* Ga3AuLa (space group Cmcm): r2SCAN meta-GGA N(E_F) 0.36 per eV per atom
* Na6AgCl8 (space group Fm-3m): r2SCAN meta-GGA N(E_F) 0.42 per eV per atom
* InRh4Sb3 (space group Pm): r2SCAN meta-GGA N(E_F) 0.19 per eV per atom
* ZnLaCaSi3 (space group Fmmm): r2SCAN meta-GGA N(E_F) 0.32 per eV per atom
* Eu2CdZn (space group P4/mmm): r2SCAN meta-GGA N(E_F) 0.69 per eV per atom
* LaRh6Sn4 (space group P-6m2): r2SCAN meta-GGA N(E_F) 0.38 per eV per atom
* Bi5Ba (space group Cmmm): r²SCAN+rVV10 N(E_F) 0.54 per eV per atom
* CrNiB3 (space group Cmcm): r2SCAN meta-GGA N(E_F) 0.28 per eV per atom
* MgAg2Ga (space group P4/mmm): r2SCAN meta-GGA N(E_F) 0.28 per eV per atom
* Bi2Ca4Sb (space group I-42d): r²SCAN+rVV10 N(E_F) 0.68 per eV per atom
* NbFeS5 (space group P21/m): r²SCAN+rVV10 N(E_F) 0.21 per eV per atom
* Ru3Mn5 (space group Cmmm): r2SCAN meta-GGA N(E_F) 0.61 per eV per atom
* PrMo6S8 (space group R-3): r2SCAN meta-GGA N(E_F) 0.40 per eV per atom
* Zn2IrSr2 (space group C2/m): r2SCAN meta-GGA N(E_F) 0.44 per eV per atom
* Bi3In3Ca2 (space group Pmmm): r²SCAN+rVV10 N(E_F) 0.41 per eV per atom
* InAgHf (space group Pmmn): r2SCAN meta-GGA N(E_F) 0.60 per eV per atom
* Pt2MnZr (space group I4/mmm): r2SCAN meta-GGA N(E_F) 0.26 per eV per atom
* In3Au2Sr (space group C2/m): r2SCAN meta-GGA N(E_F) 0.38 per eV per atom
* SrMg6Ni6 (space group Immm): r2SCAN meta-GGA N(E_F) 0.59 per eV per atom
* Re2CrSr4O12 (space group R-3m): r²SCAN+U N(E_F) 0.20 per eV per atom
* Zn2Ag10Ba (space group Fmmm): r2SCAN meta-GGA N(E_F) 0.31 per eV per atom
* AlTa4C2S (space group P-6m2): r2SCAN meta-GGA N(E_F) 0.25 per eV per atom
* Pt12NiMn3 (space group P4/mmm): r2SCAN meta-GGA N(E_F) 0.85 per eV per atom
* Ga4Cu5Ba2 (space group Fmmm): r2SCAN meta-GGA N(E_F) 0.41 per eV per atom
* AgNi2Sc3 (space group P4/mmm): r2SCAN meta-GGA N(E_F) 0.67 per eV per atom
* Pd7MgSe2 (space group I4/mmm): r2SCAN meta-GGA N(E_F) 0.73 per eV per atom
* Al7Ag2LaCa2 (space group R-3m): r2SCAN meta-GGA N(E_F) 0.39 per eV per atom
* Pt4Rh2Ni3 (space group C2/m): r2SCAN meta-GGA N(E_F) 0.99 per eV per atom
* GaNiTa4 (space group P4/mcc): r2SCAN meta-GGA N(E_F) 0.50 per eV per atom
* MgPdAuIn (space group F-43m): r2SCAN meta-GGA N(E_F) 0.28 per eV per atom
* PtRh2Fe5 (space group I4/mmm): r2SCAN meta-GGA N(E_F) 0.75 per eV per atom
* La6Sn2SbTe3 (space group C2/m): r²SCAN+rVV10 N(E_F) 0.24 per eV per atom